Simulation summary

We ran r²SCAN on the (11-20) surface of Ca4CoO6 [R-3c] (remark: on (11−20), C nearest to Ca, H to O) and found that its energy of CH4's fragments side by side in the try's functional is 0.79 eV.